PBE predicts that orthorhombic NiAlB [Pnma, orthorhombic] has a magnetization M of 0.00 μB/atom.
r2SCAN+rVV10 predicts that AsTe2 [C2/m] has a magnetization M of 0.00 μB/atom.
r2SCAN predicts that tetragonal BaRuZnSb₂ [P4/nmm, tetragonal] has a magnetization M of 0.00 μB/atom.
r2SCAN gives monoclinic NiSiP₄ [P2/m, monoclinic] a magnetization M of 0.00 μB/atom.
HSEsol gives double perovskite Ba₂MgTeO₆ a magnetization M of 0.00 μB/atom.
r2SCAN gives La2NbSiN5 [Ima2] a magnetization M of 0.00 μB/atom.
PBE predicts that hexagonal RbAlSiO₄ [P6₃, hexagonal] has a magnetization M of 0.00 μB/atom.
r2SCAN predicts that orthorhombic Mg₃CdS₄ [Pmn2₁, orthorhombic] has a magnetization M of 0.00 μB/atom.